Calculated properties

MnSiF6 (space group R-3), (01-12) surface, ending in F over 2 F, from the bulk band edges; hybrid DFT (HSE06); valence band maximum below the vacuum level 9.2 eV
MgCsH3 (space group R-3m, rhombohedral), aluminum dopant on a magnesium site, Wyckoff position 3b (0, 0, 0.5), chemical potentials fixed by the host's decomposition products; r²SCAN with HSE06 band edges (remark: further charges may be stable); charge-state +1 formation energy (EF at the VB maximum) -2.31 eV
fluorite-type cobalt difluoride, (331)-oriented surface, F-terminated, with Co beneath; r²SCAN+U; theoretical surface band gap 4.32 eV
Mo4La3O16F (space group P-1, triclinic), hydrogen interstitial, at the chemical potential limit most favorable to the defect; r²SCAN with HSE06 band edges; charge-state +1 formation energy (EF at the VB maximum) -2.47 eV; charge-state 0 formation energy (EF at the VB maximum) 1.35 eV; charge-state -1 formation energy (EF at the VB maximum) 5.72 eV